Calculated properties

Formula, Space group, System, observed, Theory, Remark, Result
monoclinic Ba2Bi2O2Te3, C2/m, "(010) surface, 6.5 Å film", -, optPBE-vdW, doubtful, workfunction 4.16 eV
trigonal InSnBi, P3m1, "neutral Sn-on-Bi antisite defect, 27-atom cell, from the pure elements", -, LDA, doubtful: it includes the strain energy of another functional's geometry, defect formation energy 0.00 eV
Heusler-type trimanganese silicide, -, -, "ordered moment 1.72 μB (DO3, for Mn, B site)", rev-vdW-DF2, doubtful, DOS within ~0.4 eV of EF 0.988 states/eV per atom; spin polarisation of the electronic states near the Fermi level 63.50 %; largest on-site spin moment 2.169 Bohr magnetons
monoclinic ordered Sr1.5Ca0.5Pd2CuGe3, Cm, -, -, PBEsol, -, DOS within ~0.4 eV of EF 0.544 states/eV per atom; highest Γ-point phonon frequency of the simulation cell 239.2 1/cm; mixing enthalpy with respect to Amm2 Ca2Pd2CuGe3 and Amm2 Sr2Pd2CuGe3 1.104 meV atom⁻¹
PtTa2Se6, -, "neutral Ta vacancy defect in a sheet, 27-atom cell", -, r2SCAN, -, thickness between the outermost atoms 3.870 Å; average outward relaxation of the first-neighbor shell around the defect 0.129 Å; maximum host-atom displacement Δr_max 0.827 Å
orthorhombic Ti5Cu, Cmmm, "(100) surface, 4.0 Å film", -, optB88-vdW, -, DOS within ~0.2 eV of EF 1.547 states/eV per atom
orthorhombic TaCoTe5, Cmcm, "2D slab, 2 layers", -, rVV10, -, DOS within ~0.2 eV of EF 0.605 states/eV per atom
tetragonal Hf4NbC2N3, I4mm, "neutral C vacancy defect (next to 2 Hf and 4 Nb), 50-atom cell", -, HSE06, -, DOS within ~0.4 eV of EF 0.247 states/eV per atom
D022 NbPd3, I4/mmm, "Re substituting for Pd (site 1 of 2), 1 in 27", -, HSE06, -, DOS within ~0.4 eV of EF 0.381 states/eV per atom
orthorhombic ordered Cd0.8Hg0.2S0.2Se0.8, Imm2, -, -, HSE06, -, lattice parameter a 4.317 Å; b 4.316 Å; lattice constant c 30.44 Å; density 5.845 g/cm^3; mean nearest-neighbour (NN) spacing 2.631 Å; shortest interatomic distance 2.569 Å
MgNiIn, Pnma, -, -, PBEsol, -, bulk modulus B 72 GPa
GaAl3P2As2, P3m1, "neutral Al vacancy (next to 1 As and 3 P), 32-atom cell, from the pure elements", -, r2SCAN, -, defect formation energy 4.95 eV
NaLiY2F8, Cmcm, "neutral Li interstitial, 24-atom cell", -, DSH, -, computed max. energy gap near EF 8.826 eV; computed electronic gap between occupied and empty levels 3.416 eV; net magnetic moment of the simulation cell (spin only) 1 Bohr magnetons; largest on-site spin moment 0.073 Bohr magnetons
trigonal CaMg2S3, P-3m1, -, -, DD-r²SCANH, -, computed max. energy gap near EF 4.601 eV; computed electronic gap between occupied and empty levels 4.601 eV
tetragonal ScV2, I4/mmm, "(110) surface, 4.5 Å film", -, r2SCAN, -, workfunction 2.82 eV
rhombohedral WPd4, R-3m, "neutral C at an interstitial site, 35-atom cell", -, PBEsol, -, DOS within ~0.4 eV of EF 0.964 states/eV per atom
tetragonal BaPd2SnSb, P4/nmm, "(100) surface, 9.3 Å film", -, r2SCAN, -, DOS within ~0.2 eV of EF 0.639 states/eV per atom
RhNiSi3Ge, Pm, -, -, PBEsol, -, DOS within ~0.4 eV of EF 0.257 states/eV per atom; mixing enthalpy with respect to R-3m RhNiSi4 and R-3m RhNiGe4 17.15 meV atom⁻¹
perovskite CrMn2SbO6, -, "neutral Sb vacancy defect, 40-atom cell", -, PBEsol, not the ground state, computed electronic gap between occupied and empty levels 0.000 eV
rhombohedral MgCd5ZnTe7, R3m, "Cl-for-Te substitution (site 5 of 7), 1 in 21", -, HSE06, -, computed electronic gap between occupied and empty levels 0.000 eV
rhombohedral Sc4Co2Cu, R-3m, "(0001) surface, 14.1 Å film", -, HSE06, -, computed bandgap 0.00 eV
SnSi11, Pm, "B substituting for Si (site 6 of 11), 1 in 22", -, PBEsol, -, ΔE_sub 0.78 eV
monoclinic Ag5Sn, C2/m, "(010) surface, 8.8 Å film", -, PBEsol, doubtful, workfunction 4.12 eV
Zr2VCN2, P3m1, "Mn substituting for V, 1 in 4", -, v2-sregTM, -, DOS within ~0.4 eV of EF 0.302 states/eV per atom; spin polarisation of the electronic states near the Fermi level 0.04 %; net magnetic moment of the simulation cell (spin only) 4.15 Bohr magnetons; largest on-site spin moment 2.514 Bohr magnetons